{"formula": "tetragonal SrHfO3", "sg": "I4/mcm", "xc": "RS-DDH", "calculated bandgap [eV]": 6.19, "experiment": "SrHfO3 (cubic perovskite, Pm-3m): band gap 6.1 eV"}
{"formula": "MoWTa2(110) surface", "sg": "P4/mmm", "case": "4.5 Å thick", "xc": "WC", "calculated bandgap [eV]": 0.00}
{"formula": "BaLi2As2(100) surface", "sg": "I4/mmm", "case": "11.2 Å thick", "xc": "HSE06 hybrid DFT", "calculated bandgap [eV]": 0.76}
{"formula": "GaCuHf4(101) surface", "sg": "P4/mcc", "case": "4.0 Å thick", "xc": "HSE06 hybrid DFT", "calculated bandgap [eV]": 0.00}
{"formula": "PtRu5(11-20) surface", "sg": "P-6m2", "case": "8.1 Å thick", "xc": "HSE06 hybrid DFT", "calculated bandgap [eV]": 0.00}
{"formula": "Mg2YAu", "sg": "Cmcm", "case": "(110) surface, 12.1 Å film", "xc": "optB86b-vdW", "calculated bandgap [eV]": 0.00}
{"formula": "Ti2Sr2As2OF2(100) surface", "sg": "I4/mmm", "case": "4.0 Å thick", "xc": "HSE06 hybrid DFT", "calculated bandgap [eV]": 0.75}
{"formula": "Co3PtNi2", "sg": "P3m1", "xc": "HSEsol", "calculated bandgap [eV]": 0.00}